amorphous InGaZnO_x (In/Ga/Zn molar ratio 2/3/1), O atom (neighbours Ga at 1.82 Å (which has 4 O), Ga at 1.93 Å (5 O), In at 2.19 Å (5 O), Zn at 2.31 Å (5 O); 2.58 Å from the defect) at an O vacancy (charge +2; the missing O was bonded to 2 In, 1 Ga and 1 Zn; nearest metals In at 2.3 Å, Zn at 2.3 Å, In at 2.9 Å, Ga at 2.9 Å and Ga at 3.4 Å), smeared by 1 eV, energy axis anchored to the peak position measured for ZnO by LAK with a full core hole on r2SCAN geometries (remark: not checked against measurements; a learned potential made the glass) => absolute height of the 1st of 2 peaks in the oxygen K-edge absorption spectrum 0.90 Mb, absolute height of the 2nd of 2 peaks in the oxygen K-edge absorption spectrum 0.91 Mb
amorphous InGaZnO$_4$ quenched at 270 K/ps, O atom (neighbours Ga at 1.99 Å (which has 5 O), In at 2.06 Å (4 O), In at 2.07 Å (5 O); 3.16 Å from the defect) at an O vacancy (charge 0; the missing O was bonded to 2 In, 1 Ga and 1 Zn; nearest metals Zn at 1.8 Å, In at 1.9 Å, In at 2.7 Å, Ga at 3.3 Å and Ga at 3.5 Å), smeared by 1 eV, energy axis anchored to the peak position measured for ZnO by r2SCAN with a full core hole (remark: not checked against measurements; a learned potential made the glass; includes a lasting rearrangement of the glass) => absolute height of the 1st of 3 peaks in the oxygen K-edge absorption spectrum 0.98 Mb, absolute height of the 2nd of 3 peaks in the oxygen K-edge absorption spectrum 0.71 Mb, O K-edge XANES intensity at the top of peak 3 of 3 (as a cross section) 0.62 Mb
amorphous InZnO_x (In/Zn = 1/2), O atom (neighbours Zn at 1.96 Å (which has 4 O), Zn at 2.09 Å (4 O), In at 2.19 Å (6 O), In at 2.21 Å (6 O)), defect-free, melt-quenched sample 3, broadened by 1 eV, energy scale aligned to the experimental peak of ZnO by r2SCAN with half a core hole (remark: not checked against measurements; a learned potential made the glass) => absolute height of the 1st of 2 peaks in the oxygen K-edge absorption spectrum 1.35 Mb, absolute height of the 2nd of 2 peaks in the oxygen K-edge absorption spectrum 0.83 Mb
amorphous In-Ga-Zn oxide (In:Ga:Zn = 3:2:1), O atom (neighbours Ga at 1.81 Å (which has 4 O), Ga at 1.88 Å (5 O), In at 2.10 Å (6 O); 3.44 Å from the defect) at an O vacancy (charge 0; the missing O was bonded to 3 In and 1 Ga; nearest metals In at 1.9 Å, In at 2.1 Å, In at 2.4 Å, Ga at 2.4 Å and Ga at 3.7 Å), 1 eV broadening, energy scale calibrated to ZnO's measured peak by LAK with a full core hole on r2SCAN geometries (remark: not checked against measurements; a learned potential made the glass; it may ionize in a larger cell) => absolute height of the 1st of 4 peaks in the oxygen K-edge absorption spectrum 0.83 Mb, absolute height of the 2nd of 4 peaks in the oxygen K-edge absorption spectrum 0.80 Mb, O K-edge XANES intensity at the top of peak 3 of 4 (as a cross section) 0.91 Mb, peak absorption cross section σ$_{peak}$ at the oxygen K edge (4th peak out of 4) 0.34 Mb
amorphous InZnO_x (In/Zn = 5/1), O atom (of a hydroxyl; neighbours In at 2.13 Å (which has 6 O), In at 2.29 Å (5 O), In at 2.36 Å (6 O); H at 0.968 Å; 0.97 Å from the defect) at interstitial H (charge +1; as a hydroxyl; nearest metals In at 2.5 Å, In at 2.6 Å, In at 2.7 Å, In at 2.8 Å and In at 3.2 Å), smeared by 1 eV, energy axis anchored to the peak position measured for ZnO by r2SCAN with half a core hole (remark: not checked against measurements; a learned potential made the glass) => absolute height of the 1st of 2 peaks in the oxygen K-edge absorption spectrum 0.93 Mb, absolute height of the 2nd of 2 peaks in the oxygen K-edge absorption spectrum 1.27 Mb
amorphous GaZnO_x (Ga/Zn = 2/1), O atom (neighbours Ga at 1.88 Å (which has 4 O), Ga at 1.90 Å (4 O), Ga at 1.92 Å (5 O)), defect-free, melt-quenched sample 6, broadened by 1 eV, energy scale aligned to the experimental peak of ZnO by r2SCAN with a full core hole (remark: not checked against measurements; a learned potential made the glass) => absolute height of the 1st of 2 peaks in the oxygen K-edge absorption spectrum 1.24 Mb, absolute height of the 2nd of 2 peaks in the oxygen K-edge absorption spectrum 0.72 Mb
amorphous InGaO_x (In/Ga = 1/5), O atom (neighbours Ga at 1.86 Å (which has 4 O), Ga at 1.88 Å (4 O), Ga at 1.96 Å (3 O); 2.9 Å from the defect) at an O vacancy (charge 0; the missing O was bonded to 3 Ga; nearest metals Ga at 1.4 Å, Ga at 1.5 Å, Ga at 2.3 Å, Ga at 2.7 Å and Ga at 3.4 Å), smeared by 1 eV, energy axis anchored to the peak position measured for ZnO by r2SCAN with half a core hole (remark: not checked against measurements; a learned potential made the glass; includes a lasting rearrangement of the glass) => absolute height of the 1st of 3 peaks in the oxygen K-edge absorption spectrum 1.37 Mb, absolute height of the 2nd of 3 peaks in the oxygen K-edge absorption spectrum 1.39 Mb, O K-edge XANES intensity at the top of peak 3 of 3 (as a cross section) 0.46 Mb
amorphous Ga-Zn oxide (Ga:Zn = 1:1), O atom (neighbours Ga at 1.83 Å (which has 4 O), Zn at 1.92 Å (4 O), Zn at 2.00 Å (3 O); 3.23 Å from the defect) at an O vacancy (charge 0; the missing O was bonded to 4 Zn; nearest metals Zn at 1.8 Å, Zn at 1.8 Å, Zn at 1.9 Å, Zn at 3.0 Å and Ga at 3.3 Å), 1 eV broadening, energy scale calibrated to ZnO's measured peak by r2SCAN with a full core hole (remark: not checked against measurements; a learned potential made the glass) => absolute height of the 1st of 4 peaks in the oxygen K-edge absorption spectrum 0.85 Mb, absolute height of the 2nd of 4 peaks in the oxygen K-edge absorption spectrum 0.93 Mb, O K-edge XANES intensity at the top of peak 3 of 4 (as a cross section) 0.65 Mb, peak absorption cross section σ$_{peak}$ at the oxygen K edge (4th peak out of 4) 0.51 Mb
amorphous Ga2O3, O atom (neighbours Ga at 1.81 Å (which has 4 O), Ga at 1.84 Å (4 O), Ga at 2.03 Å (5 O)), defect-free, quenched sample 7, 1 eV broadening, energy scale calibrated to ZnO's measured peak by LAK with a full core hole on r2SCAN geometries (remark: not checked against measurements; a learned potential made the glass) => absolute height of the 1st of 3 peaks in the oxygen K-edge absorption spectrum 0.96 Mb, absolute height of the 2nd of 3 peaks in the oxygen K-edge absorption spectrum 0.76 Mb, O K-edge XANES intensity at the top of peak 3 of 3 (as a cross section) 0.69 Mb
amorphous Ga-Zn oxide (Ga:Zn = 5:1), O atom (of a hydroxyl; neighbours Ga at 1.90 Å (which has 4 O), Ga at 1.90 Å (4 O); H at 0.969 Å; 0.97 Å from the defect) at interstitial H (charge +1; as a hydroxyl; nearest metals Ga at 2.5 Å, Ga at 2.5 Å, Ga at 2.8 Å, Zn at 3.1 Å and Zn at 3.3 Å), 1 eV broadening, energy scale calibrated to ZnO's measured peak by r2SCAN with a full core hole (remark: not checked against measurements; a learned potential made the glass) => absolute height of the 1st of 2 peaks in the oxygen K-edge absorption spectrum 1.88 Mb, absolute height of the 2nd of 2 peaks in the oxygen K-edge absorption spectrum 1.08 Mb
amorphous InGaO_x (In/Ga = 1/2), O atom (neighbours Ga at 1.86 Å (which has 5 O), In at 2.01 Å (5 O), In at 2.21 Å (5 O)), defect-free, melt-quenched sample 2, broadened by 1 eV, energy scale aligned to the experimental peak of ZnO by r2SCAN with half a core hole (remark: not checked against measurements; a learned potential made the glass) => absolute height of the 1st of 4 peaks in the oxygen K-edge absorption spectrum 0.63 Mb, absolute height of the 2nd of 4 peaks in the oxygen K-edge absorption spectrum 1.03 Mb, O K-edge XANES intensity at the top of peak 3 of 4 (as a cross section) 0.85 Mb, peak absorption cross section σ$_{peak}$ at the oxygen K edge (4th peak out of 4) 0.74 Mb
amorphous In-Ga-Zn oxide (In:Ga:Zn = 5:1:6), O atom (of a hydroxyl; neighbours Zn at 2.01 Å (which has 4 O), Zn at 2.08 Å (4 O), Zn at 2.14 Å (5 O); H at 0.974 Å; 0.97 Å from the defect) at interstitial H (charge +1; as a hydroxyl; nearest metals Zn at 2.5 Å, Zn at 2.5 Å, Zn at 2.5 Å, Zn at 2.6 Å and Zn at 2.8 Å), 1 eV broadening, energy scale calibrated to ZnO's measured peak by r2SCAN with half a core hole (remark: not checked against measurements; a learned potential made the glass; includes a lasting rearrangement of the glass) => height of the only peak in the O K-edge absorption cross-section 1.69 Mb
amorphous GaZnO_x (Ga/Zn = 1/5), O atom (neighbours Ga at 1.88 Å (which has 4 O), Zn at 1.96 Å (4 O), Zn at 2.09 Å (4 O), Zn at 2.18 Å (4 O); 2.66 Å from the defect) at an O vacancy (charge +2; the missing O was bonded to 1 Ga and 2 Zn; nearest metals Zn at 2.3 Å, Zn at 2.6 Å, Zn at 2.7 Å, Zn at 2.7 Å and Ga at 3.1 Å), smeared by 1 eV, energy axis anchored to the peak position measured for ZnO by LAK with a full core hole on r2SCAN geometries (remark: not checked against measurements; a learned potential made the glass; includes a lasting rearrangement of the glass) => absolute height of the 1st of 3 peaks in the oxygen K-edge absorption spectrum 1.00 Mb, absolute height of the 2nd of 3 peaks in the oxygen K-edge absorption spectrum 0.86 Mb, O K-edge XANES intensity at the top of peak 3 of 3 (as a cross section) 0.56 Mb
amorphous Ga-Zn oxide (Ga:Zn = 1:2), O atom (neighbours Ga at 1.85 Å (which has 4 O), Ga at 1.91 Å (3 O), Zn at 1.94 Å (4 O); 3.21 Å from the defect) at an O vacancy (charge 0; the missing O was bonded to 3 Ga; nearest metals Ga at 1.4 Å, Ga at 1.7 Å, Ga at 2.4 Å, Zn at 3.4 Å and Zn at 3.7 Å), 1 eV broadening, energy scale calibrated to ZnO's measured peak by r2SCAN with a full core hole (remark: not checked against measurements; a learned potential made the glass; includes a lasting rearrangement of the glass) => absolute height of the 1st of 2 peaks in the oxygen K-edge absorption spectrum 1.04 Mb, absolute height of the 2nd of 2 peaks in the oxygen K-edge absorption spectrum 1.05 Mb
amorphous InGaZnO_x (In/Ga/Zn molar ratio 4/2/3), O atom (neighbours In at 2.06 Å (which has 5 O), In at 2.17 Å (6 O), Zn at 2.17 Å (5 O), In at 2.18 Å (6 O)), defect-free, melt-quenched sample 6, broadened by 1 eV, energy scale aligned to the experimental peak of ZnO by r2SCAN with half a core hole (remark: not checked against measurements; a learned potential made the glass) => absolute height of the 1st of 3 peaks in the oxygen K-edge absorption spectrum 1.23 Mb, absolute height of the 2nd of 3 peaks in the oxygen K-edge absorption spectrum 0.77 Mb, O K-edge XANES intensity at the top of peak 3 of 3 (as a cross section) 0.79 Mb
amorphous InGaZnO_x (In/Ga/Zn molar ratio 4/1/1), O atom (neighbours Ga at 1.82 Å (which has 4 O), In at 2.08 Å (5 O), In at 2.11 Å (4 O); 2.57 Å from the defect) at an O vacancy (charge 0; the missing O was bonded to 2 In and 1 Ga; nearest metals In at 1.3 Å, In at 1.9 Å, Ga at 2.6 Å, Zn at 3.1 Å and In at 3.9 Å), smeared by 1 eV, energy axis anchored to the peak position measured for ZnO by r2SCAN with half a core hole (remark: not checked against measurements; a learned potential made the glass) => absolute height of the 1st of 3 peaks in the oxygen K-edge absorption spectrum 0.68 Mb, absolute height of the 2nd of 3 peaks in the oxygen K-edge absorption spectrum 0.99 Mb, O K-edge XANES intensity at the top of peak 3 of 3 (as a cross section) 1.13 Mb
amorphous InGaZnO_x (In/Ga/Zn molar ratio 1/1/2), O atom (neighbours Zn at 1.95 Å (which has 4 O), In at 2.12 Å (6 O), In at 2.14 Å (5 O), In at 2.29 Å (6 O)), defect-free, melt-quenched sample 7, broadened by 1 eV, energy scale aligned to the experimental peak of ZnO by LAK with a full core hole on r2SCAN geometries (remark: not checked against measurements; a learned potential made the glass) => absolute height of the 1st of 3 peaks in the oxygen K-edge absorption spectrum 0.78 Mb, absolute height of the 2nd of 3 peaks in the oxygen K-edge absorption spectrum 0.78 Mb, O K-edge XANES intensity at the top of peak 3 of 3 (as a cross section) 0.60 Mb
amorphous InZnO_x (In/Zn = 2/1), O atom (neighbours Zn at 1.95 Å (which has 4 O), Zn at 2.02 Å (5 O), In at 2.18 Å (5 O), In at 2.44 Å (6 O)), defect-free, melt-quenched sample 8, broadened by 1 eV, energy scale aligned to the experimental peak of ZnO by r2SCAN with a full core hole (remark: not checked against measurements; a learned potential made the glass) => absolute height of the 1st of 3 peaks in the oxygen K-edge absorption spectrum 1.08 Mb, absolute height of the 2nd of 3 peaks in the oxygen K-edge absorption spectrum 0.84 Mb, O K-edge XANES intensity at the top of peak 3 of 3 (as a cross section) 0.65 Mb
amorphous InGaZnO_x (In/Ga/Zn molar ratio 1/3/6), O atom (neighbours Ga at 1.83 Å (which has 4 O), Ga at 1.89 Å (4 O), In at 2.25 Å (6 O)), defect-free, melt-quenched sample 5, broadened by 1 eV, energy scale aligned to the experimental peak of ZnO by r2SCAN with a full core hole (remark: not checked against measurements; a learned potential made the glass) => absolute height of the 1st of 2 peaks in the oxygen K-edge absorption spectrum 1.19 Mb, absolute height of the 2nd of 2 peaks in the oxygen K-edge absorption spectrum 0.37 Mb
amorphous InGaZnO_x (In/Ga/Zn molar ratio 2/1/3), O atom (neighbours Zn at 1.95 Å (which has 4 O), Zn at 1.98 Å (4 O), Zn at 1.98 Å (4 O), Zn at 2.04 Å (4 O)), defect-free, melt-quenched sample 4, broadened by 1 eV, energy scale aligned to the experimental peak of ZnO by r2SCAN with half a core hole (remark: not checked against measurements; a learned potential made the glass) => absolute height of the 1st of 3 peaks in the oxygen K-edge absorption spectrum 0.68 Mb, absolute height of the 2nd of 3 peaks in the oxygen K-edge absorption spectrum 1.26 Mb, O K-edge XANES intensity at the top of peak 3 of 3 (as a cross section) 0.48 Mb
amorphous InZnO_x (In/Zn = 1/3), O atom (neighbours Zn at 1.92 Å (which has 4 O), Zn at 1.94 Å (4 O), Zn at 1.95 Å (4 O), Zn at 2.19 Å (4 O)), defect-free, melt-quenched sample 6, broadened by 1 eV, energy scale aligned to the experimental peak of ZnO by LAK with a full core hole on r2SCAN geometries (remark: not checked against measurements; a learned potential made the glass) => absolute height of the 1st of 4 peaks in the oxygen K-edge absorption spectrum 0.95 Mb, absolute height of the 2nd of 4 peaks in the oxygen K-edge absorption spectrum 0.95 Mb, O K-edge XANES intensity at the top of peak 3 of 4 (as a cross section) 0.52 Mb, peak absorption cross section σ$_{peak}$ at the oxygen K edge (4th peak out of 4) 0.48 Mb
amorphous InGaZnO_x (In/Ga/Zn molar ratio 2/1/2), O atom (neighbours In at 2.06 Å (which has 6 O), In at 2.08 Å (5 O), Zn at 2.09 Å (5 O), Zn at 2.20 Å (5 O)), defect-free, melt-quenched sample 5, broadened by 1 eV, energy scale aligned to the experimental peak of ZnO by LAK with a full core hole on r2SCAN geometries (remark: not checked against measurements; a learned potential made the glass) => absolute height of the 1st of 3 peaks in the oxygen K-edge absorption spectrum 0.93 Mb, absolute height of the 2nd of 3 peaks in the oxygen K-edge absorption spectrum 0.65 Mb, O K-edge XANES intensity at the top of peak 3 of 3 (as a cross section) 0.64 Mb
In$_2$O$_3$ in the amorphous state, O atom (of a hydroxyl; neighbours In at 2.11 Å (which has 6 O), In at 2.20 Å (6 O), In at 2.33 Å (6 O); H at 0.974 Å; 0.97 Å from the defect) at interstitial H (charge +1; as a hydroxyl; nearest metals In at 2.5 Å, In at 2.6 Å, In at 2.6 Å, In at 3.0 Å and In at 3.4 Å), smeared by 1 eV, energy axis anchored to the peak position measured for ZnO by r2SCAN with a full core hole (remark: not checked against measurements; a learned potential made the glass) => absolute height of the 1st of 2 peaks in the oxygen K-edge absorption spectrum 2.07 Mb, absolute height of the 2nd of 2 peaks in the oxygen K-edge absorption spectrum 0.82 Mb
amorphous InGaO_x (In/Ga = 3/1), O atom (neighbours In at 2.05 Å (which has 5 O), In at 2.06 Å (5 O), In at 2.10 Å (6 O)), defect-free, melt-quenched sample 7, broadened by 1 eV, energy scale aligned to the experimental peak of ZnO by r2SCAN with half a core hole (remark: not checked against measurements; a learned potential made the glass) => absolute height of the 1st of 3 peaks in the oxygen K-edge absorption spectrum 1.05 Mb, absolute height of the 2nd of 3 peaks in the oxygen K-edge absorption spectrum 0.93 Mb, O K-edge XANES intensity at the top of peak 3 of 3 (as a cross section) 0.45 Mb
amorphous InGaO_x (In/Ga = 1/1), O atom (neighbours Ga at 1.85 Å (which has 4 O), Ga at 1.88 Å (4 O), Ga at 1.95 Å (4 O)), defect-free, melt-quenched sample 7, broadened by 1 eV, energy scale aligned to the experimental peak of ZnO by r2SCAN with half a core hole (remark: not checked against measurements; a learned potential made the glass) => absolute height of the 1st of 2 peaks in the oxygen K-edge absorption spectrum 1.46 Mb, absolute height of the 2nd of 2 peaks in the oxygen K-edge absorption spectrum 0.97 Mb
amorphous InGaZnO_x (In/Ga/Zn molar ratio 3/1/1), O atom (of a hydroxyl; neighbours Zn at 2.02 Å (which has 4 O), In at 2.19 Å (6 O), In at 2.35 Å (6 O); H at 0.990 Å; 0.99 Å from the defect) at interstitial H (charge +1; as a hydroxyl; nearest metals Zn at 2.3 Å, In at 2.6 Å, In at 2.6 Å, In at 2.6 Å and In at 3.0 Å), smeared by 1 eV, energy axis anchored to the peak position measured for ZnO by LAK with a full core hole on r2SCAN geometries (remark: not checked against measurements; a learned potential made the glass; the structure isn't a minimum in HSE06; includes a lasting rearrangement of the glass) => height of the only peak in the O K-edge absorption cross-section 1.30 Mb
amorphous InGaZnO_x (In/Ga/Zn molar ratio 1/4/1), O atom (neighbours Ga at 1.86 Å (which has 4 O), Ga at 1.87 Å (4 O), Zn at 2.32 Å (5 O), In at 2.42 Å (4 O); 3.23 Å from the defect) at an O vacancy (charge 0; the missing O was bonded to 1 In and 1 Ga; nearest metals Ga at 1.6 Å, In at 1.7 Å, Ga at 2.8 Å, Zn at 3.0 Å and Ga at 3.7 Å), smeared by 1 eV, energy axis anchored to the peak position measured for ZnO by r2SCAN with half a core hole (remark: not checked against measurements; a learned potential made the glass) => absolute height of the 1st of 3 peaks in the oxygen K-edge absorption spectrum 1.26 Mb, absolute height of the 2nd of 3 peaks in the oxygen K-edge absorption spectrum 1.20 Mb, O K-edge XANES intensity at the top of peak 3 of 3 (as a cross section) 0.68 Mb